Computed values

NaAg2SeCl8 [P2/m] | r²SCAN+rVV10 | m_e* (DOS) 11 m₀ | conduction band effective density of states N_c at 300 K 9.6e+20 per cm³ | splitting between the lowest CB and the next like-spin CB 0.63 eV | effective mass of a hole (m*_h) 2.2 m₀ | DOS effective mass m*_DOS (holes) 4.3 m₀ | effective density of states for holes at T = 300 K 2.2e+20 per cm³
KNaMnCl4 [No. 11] | r²SCAN+U+rVV10 | m_e* (DOS) 0.59 m₀ | conduction band effective density of states N_c at 300 K 1.1e+19 per cm³ | splitting between the lowest CB and the next like-spin CB 0.25 eV | effective mass of a hole (m*_h) 2.4 m₀ | DOS effective mass m*_DOS (holes) 7.7 m₀ | effective density of states for holes at T = 300 K 5.3e+20 per cm³
K2HfTiO5 [No. 36] | r²SCAN | m_e* (DOS) 14 m₀ | conduction band effective density of states N_c at 300 K 1.4e+21 per cm³ | CB1–CB2 separation 0.00 eV | effective mass of a hole (m*_h) 8.5 m₀ | DOS effective mass m*_DOS (holes) 16 m₀ | effective density of states for holes at T = 300 K 1.6e+21 per cm³
C8H16Br4S4Sn [Cmcm] | r²SCAN+rVV10 | m_e* (DOS) 1.2 m₀ | conduction band effective density of states N_c at 300 K 3.3e+19 per cm³ | CB1–CB2 separation 0.00 eV | effective mass of a hole (m*_h) 6.5 m₀ | DOS effective mass m*_DOS (holes) 8.0 m₀ | effective density of states for holes at T = 300 K 5.7e+20 per cm³
KCaP3O9 [No. 62] | r²SCAN | m_e* (DOS) 0.58 m₀ | conduction band effective density of states N_c at 300 K 1.1e+19 per cm³ | CB1–CB2 separation 0.78 eV | effective mass of a hole (m*_h) 11 m₀ | DOS effective mass m*_DOS (holes) 20 m₀ | effective density of states for holes at T = 300 K 2.2e+21 per cm³
CsLiPuSe3 [No. 63] | r²SCAN+rVV10 | m_e* (DOS) 9.9 m₀ | conduction band effective density of states N_c at 300 K 7.8e+20 per cm³ | splitting between the lowest CB and the next like-spin CB 0.00 eV | effective mass of a hole (m*_h) 1.7 m₀ | DOS effective mass m*_DOS (holes) 3.8 m₀ | effective density of states for holes at T = 300 K 1.9e+20 per cm³
Zn4MnTe5 [I-4] | r²SCAN+rVV10 | m_e* (DOS) 1.1 m₀ | conduction band effective density of states N_c at 300 K 2.9e+19 per cm³ | splitting between the lowest CB and the next like-spin CB 0.11 eV | effective mass of a hole (m*_h) 0.70 m₀ | DOS effective mass m*_DOS (holes) 1.7 m₀ | effective density of states for holes at T = 300 K 5.7e+19 per cm³
Rb4HgBi2 [No. 166] | r²SCAN+rVV10 | m_e* (DOS) 0.23 m₀ | conduction band effective density of states N_c at 300 K 2.7e+18 per cm³ | CB1–CB2 separation 1.53 eV | effective mass of a hole (m*_h) 2.9 m₀ | DOS effective mass m*_DOS (holes) 9.7 m₀ | effective density of states for holes at T = 300 K 7.6e+20 per cm³
Ba3SiSe5 [No. 62] | r²SCAN+rVV10 | m_e* (DOS) 1.6 m₀ | conduction band effective density of states N_c at 300 K 4.9e+19 per cm³ | CB1–CB2 separation 0.00 eV | effective mass of a hole (m*_h) 1.7 m₀ | DOS effective mass m*_DOS (holes) 2.3 m₀ | effective density of states for holes at T = 300 K 8.9e+19 per cm³
BaMn(PO4)2 [C2/m] | r²SCAN+U | m_e* (DOS) 14 m₀ | conduction band effective density of states N_c at 300 K 1.3e+21 per cm³ | splitting between the lowest CB and the next like-spin CB 0.18 eV | effective mass of a hole (m*_h) 2.6 m₀ | DOS effective mass m*_DOS (holes) 3.8 m₀ | effective density of states for holes at T = 300 K 1.8e+20 per cm³
Rb3Mn2Br4Cl3 [No. 71] | r²SCAN+U+rVV10 | m_e* (DOS) 0.74 m₀ | conduction band effective density of states N_c at 300 K 1.6e+19 per cm³ | splitting between the lowest CB and the next like-spin CB 0.00 eV | effective mass of a hole (m*_h) 3.9 m₀ | DOS effective mass m*_DOS (holes) 5.4 m₀ | effective density of states for holes at T = 300 K 3.2e+20 per cm³
Cs2MnVS4 [No. 70] | r²SCAN+rVV10 | m_e* (DOS) 2.8 m₀ | conduction band effective density of states N_c at 300 K 1.2e+20 per cm³ | splitting between the lowest CB and the next like-spin CB 0.00 eV | energy separation to the opposite-spin conduction band minimum 0.67 eV | effective mass of a hole (m*_h) 3.6 m₀ | DOS effective mass m*_DOS (holes) 5.6 m₀
C5H6CdCl3N3O2 [No. 15] | r²SCAN+rVV10 | m_e* (DOS) 6.3 m₀ | conduction band effective density of states N_c at 300 K 4e+20 per cm³ | CB1–CB2 separation 0.00 eV | effective mass of a hole (m*_h) 7.7 m₀ | DOS effective mass m*_DOS (holes) 5.2 m₀ | effective density of states for holes at T = 300 K 3e+20 per cm³
Li3RhF6 [No. 148] | r²SCAN | m_e* (DOS) 16 m₀ | conduction band effective density of states N_c at 300 K 1.7e+21 per cm³ | CB1–CB2 separation 0.00 eV | effective mass of a hole (m*_h) 23 m₀ | DOS effective mass m*_DOS (holes) 26 m₀ | effective density of states for holes at T = 300 K 3.3e+21 per cm³
Y2FeSbO7 [No. 74] | r²SCAN+U | m_e* (DOS) 3.4 m₀ | conduction band effective density of states N_c at 300 K 1.5e+20 per cm³ | splitting between the lowest CB and the next like-spin CB 0.25 eV | effective mass of a hole (m*_h) 2.8 m₀ | DOS effective mass m*_DOS (holes) 5.5 m₀ | effective density of states for holes at T = 300 K 3.3e+20 per cm³
Dy2Cu(SO4)2(TeO3)2 [P-1] | r²SCAN | m_e* (DOS) 19 m₀ | conduction band effective density of states N_c at 300 K 2.1e+21 per cm³ | splitting between the lowest CB and the next like-spin CB 2.11 eV | DOS effective mass m*_DOS (holes) 18 m₀ | effective density of states for holes at T = 300 K 1.9e+21 per cm³ | separation of the two highest valence bands in the VBM spin channel 0.29 eV